* Cs2Rb2HgSb2 in R-3m, ε_biax = -1% in the (0001) plane: r²SCAN calculated smallest direct gap 1.208 eV
* ilmenite-type lithium niobate in R-3, uniaxial strain ε = +0.75% along [1-100]: vdW-DF-cx calculated smallest direct gap 3.973 eV [measured: unstrained LiNbO3 (R3c): smallest direct gap = 4.3 eV (single crystal, 298 K, direct transition)]
* C12H10Cl2ZnN2O4 in P-1: HSE06+D3(BJ) calculated smallest direct gap 4.023 eV
* Cs2Hg2Br2I3Cl in Pm, +1.6% uniaxial strain along [001]: HSE (remark: doubtful: it relaxed to a cell whose proportions differ from the given one's by over 8%) calculated smallest direct gap 3.322 eV, orientationally averaged effective hole mass (harmonic average) 1.680 mₑ, strain energy 2.322 meV per atom, uniaxial stress (+ tensile, − compressive) 0.107 GPa
* BaRa2Sc3Si3H3 in R3: LAK calculated smallest direct gap 1.399 eV
* stannite-type CuMn2InSe4 in I-42m: r2SCANh calculated smallest direct gap 1.807 eV, largest atomic spin magnetic moment 4.486 μ_B
* C18H8N4O2 in C2/m, at 1 GPa: r²SCAN calculated smallest direct gap 1.710 eV
* ordered Mg0.25Zn0.75S0.625Se0.375 in P3m1: HSE calculated smallest direct gap 2.700 eV
* SrSc2HfO6 in P4/mmm: GGA-PBEsol calculated smallest direct gap 1.635 eV
* AgScSiSe4 in I-4: PBE0 calculated smallest direct gap 3.424 eV
* C6H6N2O4S in Cc, under +2.25% shear between [001] and [010]: HSE06+D3 calculated smallest direct gap 3.915 eV, strain energy 0.051 meV per atom, shearing stress 0.076 GPa
* Cu2ZnGeTe4 in I-4, under 4.5 GPa: r²SCAN (remark: doubtful: the gap is so narrow that the bands may be crossed or inverted) calculated smallest direct gap 0.366 eV
* Sr2TaNO3 in Immm, under 8 GPa: M11 calculated smallest direct gap 7.021 eV
* KAcFeH6 in P3m1: mBEEF (remark: doubtful: it relaxed to a cell whose proportions differ from the given one's by over 8%) calculated smallest direct gap 2.239 eV
* wurtzite cadmium oxide, +2% axial strain along [11-20] at fixed cross-section: HSE calculated smallest direct gap 1.103 eV [measured: unstrained CdO (rocksalt, Fm-3m): smallest direct gap = 2.3 eV (optical band gap)]
* Mg4Sn3GeAs8 in P1, +2% uniaxial strain along [001]: LC-ωPBE calculated smallest direct gap 5.758 eV
* Nb2Rh2TlSb in I-42d: TPSSh calculated smallest direct gap 0.895 eV
* ordered SnSe0.5Te0.5, 2D sheet: GW (G₀W₀@r2SCAN) calculated smallest direct gap 1.084 eV
* Al2Se3S2 in Cm, same cell size and shape as Ga2Se3S2: RS-DDH calculated smallest direct gap 3.050 eV
* CdPbSeTe in P4/nmm: r²SCAN calculated smallest direct gap 1.300 eV
* GaAl7P2As6 in Pm, +2% biaxial strain in the (100) plane: HSE calculated smallest direct gap 1.921 eV, strain energy 7.543 meV per atom, average in-plane stress (σxx + σyy)/2 (tensile > 0) 2.785 GPa
* Mg4Mo3WN8 in Imm2: GW (G₀W₀@r2SCAN) calculated smallest direct gap 2.226 eV
* NaBaTiBiO6 in F-43m, under biaxial strain of +1% in the (001) plane, other dimensions fixed: HSE (remark: doubtful: two programs disagree under PBEsol) calculated smallest direct gap 2.176 eV
* ordered Cd0.2Zn0.8O in Immm, uniaxial strain ε = +1.5% along [010]: LDA calculated smallest direct gap 0.590 eV
* ordered Ga0.5Al0.5P0.75Sb0.25 in R3m: GW (G₀W₀@HSE06) calculated smallest direct gap 1.274 eV
* CsInSe in P4/nmm: rMS-RPBEl calculated smallest direct gap 0.882 eV
* Ni2Se3 in Cmcm: LDA calculated smallest direct gap 0.425 eV
* face-centered cubic argon: HSE06+D3 calculated smallest direct gap 10.20 eV, energy relative to hcp 0.17 meV per atom [measured: band gap = 14.16 eV (solid, 4.2 K, exciton absorption series limit)]
* CsAgCdSe2 in I-4m2, same cell size and shape as CsAgCdTe2: r²SCAN calculated smallest direct gap 1.017 eV
* In4PAsSb2 in Aem2, at 1 GPa: r2SCANh calculated smallest direct gap 0.595 eV
* MgBe3SeTe3 in R3m: B1WC calculated smallest direct gap 3.617 eV
* Rb2Ag2ZrSe4 in C222, under 2 GPa: LAK calculated smallest direct gap 2.474 eV